Relaxed structures from a DFT study of these cases:
- a 2-atom Co cluster on TiN(111), with a full layer of O in the places of the next N, and H on one O in three
- a single Co adatom on TiN(111), with a full layer of O in the places of the next N, and H on one O in three
- a 3-atom Co cluster on TiN(111), with a full layer of O in the places of the next N, and H on one O in three
- a 4-atom Co cluster on TiN(111), with a full layer of O in the places of the next N, and H on one O in three
- a 5-atom Co cluster on TiN(111), with a full layer of O in the places of the next N, and H on one O in three
- a 6-atom Co cluster on TiN(111), with a full layer of O in the places of the next N, and H on one O in three

They can include metastable forms and reference structures, such as a clean host or a free molecule. Learned potentials proposed many of the starting structures, and made any amorphous part.

A slab (Co2H4N36O24Ti48, net moment 4.6 μB), relaxed in RPBE with the first 48 atoms held:
114
Lattice="10.3475 0 0 -5.1737 8.9612 0 0 0 28.8" pbc="T T F"
O 4.307 1.491 2
O 9.481 1.491 2
O 1.72 2.984 2
O 6.894 2.984 2
O -0.866 4.478 2
O 4.307 4.478 2
O 1.72 5.971 2
O 6.894 5.971 2
O -0.866 7.465 2
O 4.307 7.465 2
O -3.454 8.958 2
O 1.72 8.958 2
Ti 0.858 1.491 2.95
Ti 6.032 1.491 2.95
Ti 3.445 2.984 2.95
Ti 8.619 2.984 2.95
Ti 0.858 4.478 2.95
Ti 6.032 4.478 2.95
Ti -1.729 5.971 2.95
Ti 3.445 5.971 2.95
Ti 0.858 7.465 2.95
Ti 6.031 7.465 2.95
Ti -1.729 8.958 2.95
Ti 3.445 8.958 2.95
N 2.583 1.491 4.17
N 7.756 1.491 4.17
N -0.004 2.984 4.17
N 5.17 2.984 4.17
N 2.583 4.478 4.17
N 7.756 4.478 4.17
N -0.004 5.971 4.17
N 5.17 5.971 4.17
N -2.591 7.465 4.17
N 2.583 7.465 4.17
N -0.004 8.958 4.17
N 5.17 8.958 4.17
Ti 4.307 1.491 5.389
Ti 9.481 1.491 5.389
Ti 1.72 2.984 5.389
Ti 6.894 2.984 5.389
Ti -0.866 4.478 5.389
Ti 4.307 4.478 5.389
Ti 1.72 5.971 5.389
Ti 6.894 5.971 5.389
Ti -0.866 7.465 5.389
Ti 4.307 7.465 5.389
Ti -3.454 8.958 5.389
Ti 1.72 8.958 5.389
N 0.857 1.493 6.647
N 6.031 1.494 6.646
N 3.448 2.985 6.646
N 8.624 2.981 6.648
N 0.856 4.475 6.648
N 6.03 4.475 6.645
N -1.73 5.973 6.645
N 3.44 5.974 6.648
N 0.861 7.465 6.647
N 6.034 7.465 6.645
N -1.729 8.957 6.646
N 3.444 8.956 6.648
Ti 2.582 1.495 7.891
Ti 7.75 1.486 7.897
Ti 0.001 2.982 7.912
Ti 5.17 2.984 7.904
Ti 2.582 4.47 7.897
Ti 7.759 4.475 7.888
Ti -0.004 5.971 7.893
Ti 5.166 5.973 7.887
Ti -2.591 7.464 7.902
Ti 2.578 7.468 7.912
Ti 0 8.96 7.891
Ti 5.169 8.958 7.894
N 4.315 1.503 9.136
N 6.887 2.984 9.139
N -0.859 4.466 9.145
N 4.311 4.471 9.139
N -3.449 5.979 9.137
N -0.873 7.452 9.127
N 4.294 7.466 9.145
N -3.461 8.946 9.127
N -0.853 1.5 9.151
N 1.71 2.985 9.152
N 1.721 5.987 9.151
N 1.726 8.949 9.152
Ti 3.464 0.029 10.267
Ti 6.081 1.435 10.333
Ti 3.372 2.999 10.333
Ti 8.541 2.985 10.347
Ti 6.07 4.544 10.331
Ti -1.692 5.898 10.344
Ti 3.485 5.905 10.347
Ti 5.95 7.46 10.344
Ti 8.666 0.069 10.352
Ti 0.913 1.422 10.352
Ti 0.897 4.555 10.352
Ti 0.771 7.478 10.352
O 7.759 1.493 11.398
O 2.584 4.481 11.398
O 7.754 4.476 11.392
O -0.012 5.976 11.398
O 5.169 5.969 11.392
O -5.17 8.954 11.399
O 5.137 0.029 11.483
O 2.627 1.479 11.483
O 0 2.981 11.521
O 5.178 2.998 11.533
O -2.602 7.445 11.503
O 2.578 7.467 11.521
H -0.005 2.978 12.49
H 5.239 3.104 12.497
H -2.586 7.474 12.478
H 2.578 7.461 12.49
Co 3.88 0.751 12.932
Co 3.683 0.43 14.973

A slab (Co3H4N36O24Ti48, net moment 6.1 μB), relaxed in r2SCAN+rVV10 with the first 48 atoms held:
115
Lattice="10.3475 0 0 -5.1737 8.9612 0 0 0 28.8" pbc="T T F"
O 4.307 1.491 2
O 9.481 1.491 2
O 1.72 2.984 2
O 6.894 2.984 2
O -0.866 4.478 2
O 4.307 4.478 2
O 1.72 5.971 2
O 6.894 5.971 2
O -0.866 7.465 2
O 4.307 7.465 2
O -3.454 8.958 2
O 1.72 8.958 2
Ti 0.858 1.491 2.95
Ti 6.032 1.491 2.95
Ti 3.445 2.984 2.95
Ti 8.618 2.984 2.95
Ti 0.858 4.478 2.95
Ti 6.032 4.478 2.95
Ti -1.729 5.971 2.95
Ti 3.445 5.971 2.95
Ti 0.858 7.465 2.95
Ti 6.031 7.465 2.95
Ti -1.729 8.958 2.95
Ti 3.445 8.958 2.95
N 2.583 1.491 4.17
N 7.756 1.491 4.17
N -0.004 2.984 4.17
N 5.17 2.984 4.17
N 2.583 4.478 4.17
N 7.756 4.478 4.17
N -0.004 5.971 4.17
N 5.17 5.971 4.17
N -2.591 7.465 4.17
N 2.583 7.465 4.17
N -0.004 8.958 4.17
N 5.17 8.958 4.17
Ti 4.307 1.491 5.389
Ti 9.481 1.491 5.389
Ti 1.72 2.984 5.389
Ti 6.894 2.984 5.389
Ti -0.866 4.478 5.389
Ti 4.307 4.478 5.389
Ti 1.72 5.971 5.389
Ti 6.894 5.971 5.389
Ti -0.866 7.465 5.389
Ti 4.307 7.465 5.389
Ti -3.454 8.958 5.389
Ti 1.72 8.958 5.389
N 0.859 1.494 6.62
N 6.033 1.493 6.616
N 3.448 2.984 6.616
N 8.623 2.982 6.619
N 0.853 4.471 6.613
N 6.029 4.475 6.613
N -1.734 5.973 6.616
N 3.442 5.975 6.615
N 0.861 7.466 6.613
N 6.033 7.47 6.616
N -1.729 8.957 6.616
N 3.447 8.958 6.619
Ti 5.171 0 7.847
Ti 2.584 1.489 7.845
Ti 7.755 1.489 7.846
Ti 2.574 4.477 7.843
Ti 7.755 4.474 7.842
Ti -0.003 5.97 7.829
Ti 5.172 5.976 7.831
Ti -0.002 0.008 7.86
Ti -0.005 2.977 7.872
Ti 5.171 2.977 7.864
Ti -2.594 7.468 7.855
Ti 2.581 7.471 7.859
N -0.861 1.501 9.085
N 4.307 1.498 9.066
N 1.705 2.98 9.074
N 6.887 2.99 9.066
N -0.861 4.468 9.07
N 4.315 4.477 9.057
N -3.447 5.989 9.068
N 1.732 5.968 9.057
N -0.879 7.454 9.06
N 4.294 7.468 9.074
N 1.733 8.947 9.072
N -3.454 8.951 9.074
Ti 3.461 0.043 10.215
Ti 6.06 1.445 10.202
Ti 3.377 3.005 10.222
Ti 8.544 2.989 10.248
Ti 6.076 4.559 10.244
Ti 0.803 7.42 10.206
Ti 8.661 0.058 10.258
Ti 0.891 1.429 10.262
Ti 0.898 4.545 10.252
Ti -1.691 5.895 10.259
Ti 3.483 5.898 10.256
Ti 5.947 7.469 10.259
O 5.168 3.04 11.327
O 2.58 4.477 11.277
O 7.75 4.481 11.282
O -0.007 5.968 11.279
O 5.167 5.975 11.269
O -0.005 8.877 11.281
O 5.172 8.958 11.291
O 2.608 1.51 11.411
O 7.737 1.506 11.419
O -0.007 2.992 11.396
O -2.595 7.461 11.388
O 2.584 7.458 11.388
H 5.169 2.956 12.311
H -0.004 3.028 12.358
H -2.621 7.49 12.353
H 2.601 7.46 12.353
Co 3.486 1.533 13.111
Co 6.851 1.559 13.111
Co 5.186 0.183 13.151

A slab (Co3H4N36O24Ti48, net moment 6.1 μB), relaxed in r2SCAN+rVV10 with the first 48 atoms held:
115
Lattice="10.3475 0 0 -5.1737 8.9612 0 0 0 28.8" pbc="T T F"
O 4.307 1.491 2
O 9.481 1.491 2
O 1.72 2.984 2
O 6.894 2.984 2
O -0.866 4.478 2
O 4.307 4.478 2
O 1.72 5.971 2
O 6.894 5.971 2
O -0.866 7.465 2
O 4.307 7.465 2
O -3.454 8.958 2
O 1.72 8.958 2
Ti 0.858 1.491 2.95
Ti 6.032 1.491 2.95
Ti 3.445 2.984 2.95
Ti 8.618 2.984 2.95
Ti 0.858 4.478 2.95
Ti 6.032 4.478 2.95
Ti -1.729 5.971 2.95
Ti 3.445 5.971 2.95
Ti 0.858 7.465 2.95
Ti 6.031 7.465 2.95
Ti -1.729 8.958 2.95
Ti 3.445 8.958 2.95
N 2.583 1.491 4.17
N 7.756 1.491 4.17
N -0.004 2.984 4.17
N 5.17 2.984 4.17
N 2.583 4.478 4.17
N 7.756 4.478 4.17
N -0.004 5.971 4.17
N 5.17 5.971 4.17
N -2.591 7.465 4.17
N 2.583 7.465 4.17
N -0.004 8.958 4.17
N 5.17 8.958 4.17
Ti 4.307 1.491 5.389
Ti 9.481 1.491 5.389
Ti 1.72 2.984 5.389
Ti 6.894 2.984 5.389
Ti -0.866 4.478 5.389
Ti 4.307 4.478 5.389
Ti 1.72 5.971 5.389
Ti 6.894 5.971 5.389
Ti -0.866 7.465 5.389
Ti 4.307 7.465 5.389
Ti -3.454 8.958 5.389
Ti 1.72 8.958 5.389
N 0.854 1.494 6.617
N 6.036 1.494 6.615
N 3.449 2.98 6.614
N 8.62 2.988 6.62
N 0.853 4.47 6.612
N 6.031 4.474 6.616
N -1.732 5.973 6.616
N 3.444 5.971 6.614
N 0.864 7.464 6.613
N 6.032 7.466 6.618
N -1.73 8.953 6.614
N 3.445 8.96 6.619
Ti 5.173 0 7.828
Ti 10.345 0.001 7.848
Ti 2.582 1.482 7.842
Ti 2.575 4.473 7.829
Ti 0.002 5.966 7.838
Ti 5.174 5.965 7.845
Ti 7.765 1.495 7.858
Ti -0.011 2.977 7.869
Ti 5.173 2.98 7.854
Ti 7.75 4.488 7.855
Ti -2.598 7.46 7.861
Ti 2.583 7.466 7.853
N -0.859 1.502 9.088
N 4.322 1.509 9.063
N 1.707 2.983 9.072
N 6.885 2.981 9.077
N -0.864 4.467 9.072
N 4.302 4.458 9.059
N -3.45 5.983 9.079
N 1.709 5.976 9.052
N -0.869 7.471 9.053
N 4.299 7.467 9.072
N -3.449 8.941 9.077
N 1.737 8.952 9.074
Ti 3.493 0.086 10.22
Ti 0.9 1.43 10.248
Ti 6.058 4.516 10.225
Ti -1.674 5.923 10.214
Ti 3.425 5.894 10.203
Ti 0.788 7.465 10.236
Ti 5.941 7.451 10.208
Ti 8.663 0.073 10.272
Ti 6.077 1.415 10.263
Ti 3.358 2.981 10.255
Ti 8.548 2.98 10.261
Ti 0.891 4.552 10.26
O 2.589 1.483 11.282
O 7.756 1.493 11.294
O 2.574 4.472 11.285
O 5.054 5.913 11.287
O -0.004 5.981 11.284
O 0.001 8.953 11.274
O 0.002 2.986 11.395
O 5.166 2.975 11.386
O -2.573 4.502 11.385
O 2.577 7.465 11.387
O -5.138 8.943 11.39
O -2.37 7.533 11.543
H 2.516 7.487 12.349
H -1.708 7.58 12.254
H 0.016 2.986 12.358
H 5.2 3.004 12.351
Co -4.118 7.859 12.742
Co -3.153 5.484 12.94
Co 5.096 5.931 13.249

A slab (Co3H4N36O24Ti48, net moment 6 μB), relaxed in r2SCAN+rVV10 with the first 48 atoms held:
115
Lattice="10.3475 0 0 -5.1737 8.9612 0 0 0 28.8" pbc="T T F"
O 4.307 1.491 2
O 9.481 1.491 2
O 1.72 2.984 2
O 6.894 2.984 2
O -0.866 4.478 2
O 4.307 4.478 2
O 1.72 5.971 2
O 6.894 5.971 2
O -0.866 7.465 2
O 4.307 7.465 2
O -3.454 8.958 2
O 1.72 8.958 2
Ti 0.858 1.491 2.95
Ti 6.032 1.491 2.95
Ti 3.445 2.984 2.95
Ti 8.618 2.984 2.95
Ti 0.858 4.478 2.95
Ti 6.032 4.478 2.95
Ti -1.729 5.971 2.95
Ti 3.445 5.971 2.95
Ti 0.858 7.465 2.95
Ti 6.031 7.465 2.95
Ti -1.729 8.958 2.95
Ti 3.445 8.958 2.95
N 2.583 1.491 4.17
N 7.756 1.491 4.17
N -0.004 2.984 4.17
N 5.17 2.984 4.17
N 2.583 4.478 4.17
N 7.756 4.478 4.17
N -0.004 5.971 4.17
N 5.17 5.971 4.17
N -2.591 7.465 4.17
N 2.583 7.465 4.17
N -0.004 8.958 4.17
N 5.17 8.958 4.17
Ti 4.307 1.491 5.389
Ti 9.481 1.491 5.389
Ti 1.72 2.984 5.389
Ti 6.894 2.984 5.389
Ti -0.866 4.478 5.389
Ti 4.307 4.478 5.389
Ti 1.72 5.971 5.389
Ti 6.894 5.971 5.389
Ti -0.866 7.465 5.389
Ti 4.307 7.465 5.389
Ti -3.454 8.958 5.389
Ti 1.72 8.958 5.389
N 0.852 1.497 6.617
N 6.03 1.491 6.612
N -1.723 2.988 6.618
N 3.446 2.984 6.614
N 0.856 4.475 6.619
N 6.034 4.475 6.614
N -1.727 5.973 6.619
N 3.444 5.971 6.613
N 0.859 7.46 6.615
N 6.035 7.466 6.612
N -1.733 8.957 6.615
N 3.443 8.957 6.614
Ti 2.574 1.497 7.843
Ti 7.757 1.498 7.839
Ti 2.58 4.475 7.839
Ti 7.756 4.481 7.84
Ti 5.172 5.974 7.834
Ti -0.004 8.953 7.829
Ti 5.171 8.955 7.835
Ti -0.003 2.994 7.88
Ti 5.171 2.982 7.854
Ti -0.005 5.965 7.86
Ti -2.592 7.462 7.859
Ti 2.585 7.463 7.856
N -0.862 1.509 9.076
N 4.312 1.494 9.062
N 1.707 2.989 9.081
N 6.89 2.973 9.057
N -0.858 4.47 9.092
N 4.305 4.464 9.05
N -3.443 5.983 9.071
N 1.723 5.981 9.068
N -0.879 7.462 9.073
N 4.3 7.48 9.055
N 1.728 8.942 9.064
N -3.451 8.951 9.069
Ti 3.485 0.064 10.246
Ti 6.078 1.406 10.246
Ti 3.37 2.966 10.239
Ti 6.059 4.503 10.174
Ti 3.473 5.937 10.183
Ti 5.953 7.487 10.232
Ti 8.659 0.079 10.252
Ti 0.899 1.424 10.258
Ti 8.536 2.996 10.263
Ti 0.915 4.544 10.271
Ti -1.676 5.91 10.262
Ti 0.777 7.462 10.255
O 10.34 -0.001 11.277
O 2.583 1.487 11.276
O 7.751 1.489 11.278
O 5.172 2.91 11.326
O 0.003 5.977 11.291
O 5.172 5.976 11.334
O -0.005 8.952 11.268
O -0.004 2.986 11.397
O 2.65 4.501 11.4
O 7.712 4.508 11.399
O -2.601 7.474 11.399
O 2.589 7.474 11.381
H 5.2 3.01 12.303
H 2.589 7.5 12.345
H -0.006 2.969 12.359
H -2.588 7.582 12.357
Co 3.987 4.975 12.788
Co 6.381 5.048 12.765
Co 5.191 4.451 14.586

A slab (Co3H4N36O24Ti48, net moment 6 μB), relaxed in r2SCAN+rVV10 with the first 48 atoms held:
115
Lattice="10.3475 0 0 -5.1737 8.9612 0 0 0 28.8" pbc="T T F"
O 4.307 1.491 2
O 9.481 1.491 2
O 1.72 2.984 2
O 6.894 2.984 2
O -0.866 4.478 2
O 4.307 4.478 2
O 1.72 5.971 2
O 6.894 5.971 2
O -0.866 7.465 2
O 4.307 7.465 2
O -3.454 8.958 2
O 1.72 8.958 2
Ti 0.858 1.491 2.95
Ti 6.032 1.491 2.95
Ti 3.445 2.984 2.95
Ti 8.618 2.984 2.95
Ti 0.858 4.478 2.95
Ti 6.032 4.478 2.95
Ti -1.729 5.971 2.95
Ti 3.445 5.971 2.95
Ti 0.858 7.465 2.95
Ti 6.031 7.465 2.95
Ti -1.729 8.958 2.95
Ti 3.445 8.958 2.95
N 2.583 1.491 4.17
N 7.756 1.491 4.17
N -0.004 2.984 4.17
N 5.17 2.984 4.17
N 2.583 4.478 4.17
N 7.756 4.478 4.17
N -0.004 5.971 4.17
N 5.17 5.971 4.17
N -2.591 7.465 4.17
N 2.583 7.465 4.17
N -0.004 8.958 4.17
N 5.17 8.958 4.17
Ti 4.307 1.491 5.389
Ti 9.481 1.491 5.389
Ti 1.72 2.984 5.389
Ti 6.894 2.984 5.389
Ti -0.866 4.478 5.389
Ti 4.307 4.478 5.389
Ti 1.72 5.971 5.389
Ti 6.894 5.971 5.389
Ti -0.866 7.465 5.389
Ti 4.307 7.465 5.389
Ti -3.454 8.958 5.389
Ti 1.72 8.958 5.389
N 0.855 1.49 6.618
N 6.032 1.492 6.611
N 3.446 2.981 6.614
N 8.622 2.987 6.615
N 0.855 4.475 6.613
N 6.031 4.476 6.614
N -1.731 5.979 6.616
N 3.445 5.972 6.613
N 0.86 7.466 6.614
N 6.035 7.465 6.618
N -1.735 8.955 6.618
N 3.448 8.954 6.616
Ti 5.163 0 7.839
Ti 2.578 1.491 7.841
Ti 7.76 1.487 7.829
Ti -2.592 4.488 7.842
Ti 2.579 4.477 7.835
Ti -0.003 5.968 7.834
Ti 5.172 5.973 7.84
Ti 0 2.984 7.858
Ti 5.171 2.983 7.854
Ti -2.599 7.469 7.878
Ti 2.583 7.462 7.854
Ti -5.172 8.956 7.859
N -0.858 1.5 9.072
N 4.32 1.487 9.056
N 1.705 2.982 9.07
N 6.889 2.981 9.061
N -0.862 4.472 9.067
N 4.321 4.475 9.05
N -3.45 5.985 9.081
N 1.712 5.985 9.057
N -0.884 7.47 9.075
N 4.297 7.466 9.069
N -3.451 8.946 9.092
N 1.731 8.944 9.064
Ti 6.083 1.408 10.248
Ti 3.414 2.974 10.17
Ti 8.541 2.985 10.244
Ti 6.086 4.533 10.24
Ti 0.876 4.556 10.232
Ti 3.463 5.926 10.191
Ti 0.77 7.471 10.25
Ti 3.477 0.074 10.263
Ti 8.662 0.065 10.256
Ti 0.886 1.417 10.261
Ti -1.689 5.904 10.259
Ti 5.948 7.452 10.27
O 5.174 0.002 11.277
O 7.763 1.488 11.268
O 5.235 2.946 11.324
O 2.571 4.472 11.335
O 7.761 4.477 11.275
O -0.004 5.975 11.277
O 5.162 8.956 11.291
O 2.579 1.547 11.4
O -0.009 2.996 11.399
O 5.123 5.928 11.396
O -2.591 7.467 11.398
O 2.572 7.464 11.385
H 5.114 2.977 12.301
H 2.536 7.489 12.348
H -0.116 3.036 12.357
H -2.575 7.462 12.36
Co 2.778 2.95 12.774
Co 4.017 5.009 12.768
Co 3.905 3.634 14.562

A slab (Co3H4N36O24Ti48, net moment 6.2 μB), relaxed in r2SCAN+rVV10 with the first 48 atoms held:
115
Lattice="10.3475 0 0 -5.1737 8.9612 0 0 0 28.8" pbc="T T F"
O 4.307 1.491 2
O 9.481 1.491 2
O 1.72 2.984 2
O 6.894 2.984 2
O -0.866 4.478 2
O 4.307 4.478 2
O 1.72 5.971 2
O 6.894 5.971 2
O -0.866 7.465 2
O 4.307 7.465 2
O -3.454 8.958 2
O 1.72 8.958 2
Ti 0.858 1.491 2.95
Ti 6.032 1.491 2.95
Ti 3.445 2.984 2.95
Ti 8.618 2.984 2.95
Ti 0.858 4.478 2.95
Ti 6.032 4.478 2.95
Ti -1.729 5.971 2.95
Ti 3.445 5.971 2.95
Ti 0.858 7.465 2.95
Ti 6.031 7.465 2.95
Ti -1.729 8.958 2.95
Ti 3.445 8.958 2.95
N 2.583 1.491 4.17
N 7.756 1.491 4.17
N -0.004 2.984 4.17
N 5.17 2.984 4.17
N 2.583 4.478 4.17
N 7.756 4.478 4.17
N -0.004 5.971 4.17
N 5.17 5.971 4.17
N -2.591 7.465 4.17
N 2.583 7.465 4.17
N -0.004 8.958 4.17
N 5.17 8.958 4.17
Ti 4.307 1.491 5.389
Ti 9.481 1.491 5.389
Ti 1.72 2.984 5.389
Ti 6.894 2.984 5.389
Ti -0.866 4.478 5.389
Ti 4.307 4.478 5.389
Ti 1.72 5.971 5.389
Ti 6.894 5.971 5.389
Ti -0.866 7.465 5.389
Ti 4.307 7.465 5.389
Ti -3.454 8.958 5.389
Ti 1.72 8.958 5.389
N 0.855 1.49 6.613
N 6.029 1.489 6.61
N 3.444 2.983 6.61
N 8.618 2.986 6.613
N 0.859 4.476 6.612
N 6.031 4.476 6.612
N -1.724 5.971 6.612
N 3.449 5.974 6.61
N -4.311 7.468 6.614
N 0.865 7.466 6.614
N -1.728 8.955 6.613
N 3.446 8.96 6.612
Ti 2.583 1.486 7.822
Ti 7.753 1.489 7.829
Ti -0.006 2.986 7.845
Ti 5.168 2.98 7.836
Ti -2.591 4.489 7.824
Ti 2.59 4.486 7.821
Ti 0.005 5.977 7.843
Ti 5.181 5.979 7.835
Ti -2.579 7.456 7.836
Ti 2.6 7.462 7.834
Ti 5.169 8.95 7.85
Ti -0.002 8.954 7.844
N 4.31 4.468 9.045
N 6.892 0.003 9.076
N -0.85 1.492 9.058
N 4.317 1.5 9.06
N 1.719 2.983 9.068
N 6.903 2.979 9.059
N -0.85 4.473 9.06
N -3.447 5.978 9.067
N 1.711 5.967 9.068
N -0.88 7.468 9.06
N 4.291 7.469 9.064
N -3.461 8.954 9.076
Ti 3.474 0.059 10.235
Ti 8.641 0.072 10.25
Ti 6.035 4.478 10.22
Ti -1.674 5.928 10.22
Ti 3.453 5.929 10.196
Ti 5.952 7.449 10.248
Ti 0.779 7.47 10.248
Ti 0.854 1.48 10.338
Ti 6.027 1.497 10.325
Ti 3.41 2.963 10.265
Ti 8.639 2.954 10.254
Ti 0.879 4.48 10.332
O 5.17 0 11.258
O 2.576 1.484 11.256
O 7.744 1.507 11.269
O 0.007 2.988 11.254
O 5.142 2.991 11.304
O -2.561 4.473 11.326
O 2.624 4.482 11.284
O 0.01 5.97 11.266
O 5.141 5.951 11.336
O 5.171 8.953 11.263
O -2.592 7.462 11.384
O 2.579 7.466 11.379
H 2.58 7.45 12.342
H -2.58 7.51 12.346
Co 4.91 4.512 12.655
Co 7.387 4.314 13.139
H 4.254 3.94 14.099
Co 5.818 4.009 14.64
H 7.454 4.151 14.805

A slab (Co3H4N36O24Ti48, net moment 6.2 μB), relaxed in RPBE with the first 48 atoms held:
115
Lattice="10.3475 0 0 -5.1737 8.9612 0 0 0 28.8" pbc="T T F"
O 4.307 1.491 2
O 9.481 1.491 2
O 1.72 2.984 2
O 6.894 2.984 2
O -0.866 4.478 2
O 4.307 4.478 2
O 1.72 5.971 2
O 6.894 5.971 2
O -0.866 7.465 2
O 4.307 7.465 2
O -3.454 8.958 2
O 1.72 8.958 2
Ti 0.858 1.491 2.95
Ti 6.032 1.491 2.95
Ti 3.445 2.984 2.95
Ti 8.619 2.984 2.95
Ti 0.858 4.478 2.95
Ti 6.032 4.478 2.95
Ti -1.729 5.971 2.95
Ti 3.445 5.971 2.95
Ti 0.858 7.465 2.95
Ti 6.031 7.465 2.95
Ti -1.729 8.958 2.95
Ti 3.445 8.958 2.95
N 2.583 1.491 4.17
N 7.756 1.491 4.17
N -0.004 2.984 4.17
N 5.17 2.984 4.17
N 2.583 4.478 4.17
N 7.756 4.478 4.17
N -0.004 5.971 4.17
N 5.17 5.971 4.17
N -2.591 7.465 4.17
N 2.583 7.465 4.17
N -0.004 8.958 4.17
N 5.17 8.958 4.17
Ti 4.307 1.491 5.389
Ti 9.481 1.491 5.389
Ti 1.72 2.984 5.389
Ti 6.894 2.984 5.389
Ti -0.866 4.478 5.389
Ti 4.307 4.478 5.389
Ti 1.72 5.971 5.389
Ti 6.894 5.971 5.389
Ti -0.866 7.465 5.389
Ti 4.307 7.465 5.389
Ti -3.454 8.958 5.389
Ti 1.72 8.958 5.389
N 6.034 1.492 6.649
N 3.447 2.982 6.648
N 0.852 4.471 6.646
N 6.029 4.475 6.645
N -1.733 5.973 6.647
N 3.442 5.974 6.646
N 0.86 7.465 6.646
N 6.033 7.471 6.649
N -1.728 8.958 6.649
N 0.858 1.494 6.652
N 8.623 2.98 6.652
N 3.447 8.958 6.652
Ti -0.002 0.009 7.916
Ti 5.173 -0.001 7.9
Ti 2.583 1.487 7.897
Ti 7.755 1.486 7.899
Ti -0.006 2.977 7.926
Ti 5.171 2.979 7.913
Ti 2.574 4.475 7.895
Ti 7.755 4.474 7.893
Ti -0.003 5.969 7.882
Ti 5.173 5.974 7.88
Ti -2.593 7.469 7.907
Ti 2.581 7.472 7.91
N 4.309 1.497 9.137
N 1.706 2.98 9.149
N 6.888 2.988 9.139
N -0.864 4.464 9.145
N 4.314 4.476 9.128
N -3.447 5.991 9.138
N 1.729 5.969 9.128
N -0.879 7.456 9.133
N 4.293 7.473 9.148
N 1.734 8.948 9.146
N -3.452 8.953 9.149
N -0.857 1.501 9.166
Ti 3.461 0.046 10.31
Ti 6.062 1.446 10.292
Ti 3.377 3.003 10.314
Ti 8.541 2.986 10.347
Ti 0.897 4.545 10.346
Ti 6.077 4.565 10.33
Ti -1.691 5.895 10.345
Ti 3.483 5.899 10.34
Ti 0.803 7.423 10.295
Ti 5.947 7.473 10.346
Ti 8.656 0.064 10.361
Ti 0.901 1.43 10.365
O 5.171 3.049 11.443
O 2.582 4.48 11.398
O 7.748 4.485 11.404
O -0.006 5.967 11.402
O 5.168 5.977 11.389
O -0.006 8.881 11.42
O 5.172 8.959 11.418
O -0.007 2.994 11.532
O -2.599 7.456 11.515
O 2.589 7.451 11.516
O 2.638 1.508 11.563
O 7.71 1.503 11.573
H 5.172 2.971 12.436
H -0.006 3.034 12.5
H 2.617 7.434 12.485
H -2.637 7.469 12.485
Co 5.174 0.044 13.338
Co 3.596 1.526 13.293
Co 6.738 1.537 13.29

A slab (Co3H4N36O24Ti48, net moment 6 μB), relaxed in RPBE with the first 48 atoms held:
115
Lattice="10.3475 0 0 -5.1737 8.9612 0 0 0 28.8" pbc="T T F"
O 4.307 1.491 2
O 9.481 1.491 2
O 1.72 2.984 2
O 6.894 2.984 2
O -0.866 4.478 2
O 4.307 4.478 2
O 1.72 5.971 2
O 6.894 5.971 2
O -0.866 7.465 2
O 4.307 7.465 2
O -3.454 8.958 2
O 1.72 8.958 2
Ti 0.858 1.491 2.95
Ti 6.032 1.491 2.95
Ti 3.445 2.984 2.95
Ti 8.619 2.984 2.95
Ti 0.858 4.478 2.95
Ti 6.032 4.478 2.95
Ti -1.729 5.971 2.95
Ti 3.445 5.971 2.95
Ti 0.858 7.465 2.95
Ti 6.031 7.465 2.95
Ti -1.729 8.958 2.95
Ti 3.445 8.958 2.95
N 2.583 1.491 4.17
N 7.756 1.491 4.17
N -0.004 2.984 4.17
N 5.17 2.984 4.17
N 2.583 4.478 4.17
N 7.756 4.478 4.17
N -0.004 5.971 4.17
N 5.17 5.971 4.17
N -2.591 7.465 4.17
N 2.583 7.465 4.17
N -0.004 8.958 4.17
N 5.17 8.958 4.17
Ti 4.307 1.491 5.389
Ti 9.481 1.491 5.389
Ti 1.72 2.984 5.389
Ti 6.894 2.984 5.389
Ti -0.866 4.478 5.389
Ti 4.307 4.478 5.389
Ti 1.72 5.971 5.389
Ti 6.894 5.971 5.389
Ti -0.866 7.465 5.389
Ti 4.307 7.465 5.389
Ti -3.454 8.958 5.389
Ti 1.72 8.958 5.389
N 0.852 1.497 6.648
N 6.03 1.492 6.643
N 3.447 2.985 6.646
N 6.034 4.476 6.647
N 3.444 5.971 6.646
N 0.859 7.46 6.648
N 6.035 7.466 6.646
N -1.733 8.957 6.647
N 3.442 8.957 6.646
N -1.724 2.988 6.651
N 0.857 4.475 6.651
N -1.727 5.973 6.652
Ti 2.575 1.498 7.893
Ti 7.757 1.496 7.89
Ti -0.004 2.994 7.928
Ti 5.17 2.983 7.906
Ti 2.579 4.477 7.894
Ti 7.757 4.482 7.898
Ti -0.006 5.964 7.912
Ti 5.173 5.974 7.891
Ti -2.592 7.46 7.907
Ti 2.584 7.462 7.907
Ti -0.003 8.954 7.882
Ti 5.171 8.958 7.887
N -0.864 1.51 9.148
N 4.312 1.493 9.132
N 6.889 2.975 9.132
N 4.307 4.466 9.127
N -3.444 5.982 9.145
N 1.726 5.98 9.145
N -0.879 7.46 9.146
N 4.299 7.477 9.131
N 1.727 8.941 9.135
N -3.452 8.951 9.14
N 1.706 2.989 9.153
N -0.857 4.47 9.168
Ti 3.483 0.065 10.338
Ti 8.657 0.075 10.339
Ti 6.079 1.404 10.334
Ti 3.372 2.965 10.326
Ti 6.058 4.507 10.279
Ti 3.478 5.929 10.294
Ti 0.777 7.46 10.347
Ti 5.954 7.481 10.328
Ti 0.897 1.425 10.35
Ti 8.536 2.993 10.355
Ti 0.911 4.545 10.365
Ti -1.684 5.91 10.356
O 10.341 0.002 11.395
O 2.58 1.487 11.394
O 7.751 1.486 11.398
O 0 5.975 11.414
O -0.005 8.951 11.388
O 5.167 2.897 11.457
O -0.004 2.985 11.532
O 2.657 4.493 11.534
O 7.704 4.505 11.541
O 5.18 5.983 11.469
O -2.595 7.485 11.522
O 2.585 7.48 11.511
H 5.192 2.997 12.439
H -0.004 2.963 12.5
H 2.588 7.52 12.481
H -2.596 7.563 12.49
Co 3.988 4.957 13.001
Co 6.385 4.971 12.99
Co 5.163 4.889 14.824
